Within r²SCAN, CsNa2Au3Sb2 (R-3m) is found to have a mean electron mass of 0.20 electron masses.